According to ωB97X-D3(BJ), the gas-phase proton-transfer reaction Hf(OH)Cl3 + H2O → Hf(OH)2Cl2 + HCl has an activation entropy at 298 K and 1 bar (from separated reactants, singlet path) of -136.3 J/(mol K) and a zero-point contribution to the activation enthalpy (from separated reactants, singlet path) of -5.7 kJ/mol.

According to ωB97X-D3(BJ), the vapor-phase oxidative addition (OA) step Ru(CH2CHCHCH2)(CO)2 + H2O → RuH(CH2CHCHCH2)(OH)(CO)2 has an activation entropy at 298 K and 1 bar (from separated reactants, singlet path) of -152.6 J/(mol K) and a zero-point contribution to the activation enthalpy (from separated reactants, singlet path) of -2.2 kJ/mol.

At the ωB97X-D3(BJ) level, the gas-phase protolysis Ga(C2H5)2(NH2) + NH3 → Ga(C2H5)(NH2)2 + C2H6 shows an activation entropy at 298 K and 1 bar (from separated reactants, singlet path) of -143.3 J/(mol K) and a zero-point contribution to the activation enthalpy (from separated reactants, singlet path) of -4.4 kJ/mol.

According to ωB97X-D3(BJ), the gas-phase oxidative addition Mo(CH2CHCHCH2)2 + HI → MoH(CH2CHCHCH2)2I has an activation entropy at 298 K and 1 bar (from separated reactants, triplet path) of -128.3 J/(mol K) and a zero-point contribution to the activation enthalpy (from separated reactants, triplet path) of 3.0 kJ/mol.